Computed values

| crystal | symmetry | case | method | magnetic moment [μB per atom] |
|---|---|---|---|---|
| PbCr2GeO6 | P4mm | - | PBE | 0.40 |
| Co3Te4 | Fd-3m | (001) biaxial strain, ε∥ = +3%, ε⊥ = 0 | PBE | 0.10 |
| Co3Cu3Sb2 | P4mm | - | LDA | 0.00 |
| Ti3VO8 | Cm | -0.5% biaxial strain in the (001) plane | PBE | 0.08 |